First-principles data

* BiSbS3 (Cm), nanosheet, 2L: PBE+D3(BJ) hole effective mass (harmonic mean over directions) 4.258 m_e
* ordered Sc0.6Al0.4N (Immm): GGA-PBEsol hole effective mass (harmonic mean over directions) 0.412 m_e
* ordered Sn0.25Si0.75S2 (C2): GGA-PBEsol (remark: doubtful) hole effective mass (harmonic mean over directions) 1.584 m_e
* LaY5Nb2O14 (C2/m): WC hole effective mass (harmonic mean over directions) 1.950 m_e
* MgCd2ZnTe3S (P1): GLLB-SC hole effective mass (harmonic mean over directions) 0.327 m_e
* AlIn3P2AsSb (Pmm2): GGA-PBEsol (remark: doubtful: the gap is so narrow that the bands may be inverted) hole effective mass (harmonic mean over directions) 0.081 m_e
* CsRbBrI (I4/mmm): GGA-PBEsol hole effective mass (harmonic mean over directions) 1.109 m_e, G_Hill 7.57 GPa, Hill-averaged Young's modulus 19.36 GPa, highest phonon frequency at q = 0 for the cell used in the calculation 81.52 cm^-1, excess enthalpy over a mechanical mixture of P4/mmm Cs2BrI and P4/mmm Rb2BrI 6.104 meV per atom, Poisson's ratio (Voigt–Reuss–Hill average) 0.278
* Ca2ZnN2 (I4/mmm): GGA-PBEsol hole effective mass (harmonic mean over directions) 0.763 m_e
* ordered Sn0.5Ge0.5S (P21/m), nanosheet, 2L: rev-vdW-DF2 hole effective mass (harmonic mean over directions) 0.430 m_e
* ordered Hf0.5Zr2.5N4 (I-4): GGA-PBEsol (remark: doubtful) hole effective mass (harmonic mean over directions) 1.272 m_e
* LaLuAl2O6 (Imm2): LAK (remark: doubtful) hole effective mass (harmonic mean over directions) 1.036 m_e
* Na2InAgH4O4 (I-42m): PBE+D3(BJ) hole effective mass (harmonic mean over directions) 0.249 m_e
* Ta3NbN4 (C2): r²SCAN hole effective mass (harmonic mean over directions) 0.185 m_e, excess enthalpy over a mechanical mixture of I41md NbN and I41md TaN -2.665 meV per atom
* CsRbAu2Se2 (Amm2): GGA-PBE hole effective mass (harmonic mean over directions) 0.861 m_e
* AlIn2Ga3P6 (Cm): revPBE+D3(BJ) hole effective mass (harmonic mean over directions) 0.232 m_e, excess enthalpy over a mechanical mixture of Cm InGaP2 and Cm AlGaP2 13.81 meV per atom
* GeCrTe3 (R-3), nanosheet, 1 ML: rev-vdW-DF2 (remark: doubtful: the gap is so narrow that the bands may be inverted) hole effective mass (harmonic mean over directions) 0.181 m_e
* ScBiSb2Te6 (Pm): LDA (remark: doubtful) hole effective mass (harmonic mean over directions) 0.136 m_e
* Lu2ScTaO7 (Ama2): GGA-PBEsol hole effective mass (harmonic mean over directions) 1.681 m_e, excess enthalpy over a mechanical mixture of C2221 Lu3TaO7 and C2221 Sc3TaO7 -11.72 meV per atom
* Hf2SiGeO8 (Cmmm): r²SCAN hole effective mass (harmonic mean over directions) 1.761 m_e, G_Hill 132.6 GPa, Hill-averaged Young's modulus 338.3 GPa, highest phonon frequency at q = 0 for the cell used in the calculation 846.2 cm^-1, Poisson's ratio (Voigt–Reuss–Hill average) 0.276, longitudinal wave speed cL in a polycrystal 7.460 km s⁻¹
* ordered W0.5Mo0.5O3 (Pm), nanosheet, 2L: GGA-PBE hole effective mass (harmonic mean over directions) 1.204 m_e
* NaLiCl2 (P4/mmm): GGA-PBEsol (remark: doubtful) hole effective mass (harmonic mean over directions) 1.173 m_e
* ordered CuBr0.25Cl0.75 (P-43m): GFN1-xTB (tight binding) hole effective mass (harmonic mean over directions) 2.302 m_e, G_Hill 12.34 GPa, Hill-averaged Young's modulus 34.54 GPa, highest phonon frequency at q = 0 for the cell used in the calculation 247.7 cm^-1, excess enthalpy over a mechanical mixture of F-43m CuCl and F-43m CuBr -3.304 meV per atom, Poisson's ratio (Voigt–Reuss–Hill average) 0.399
* In3AlGa2P5As (P1): LDA hole effective mass (harmonic mean over directions) 0.143 m_e
* GeSb2S2Te2 (R3m), nanosheet, 1 ML: rev-vdW-DF2 hole effective mass (harmonic mean over directions) 0.722 m_e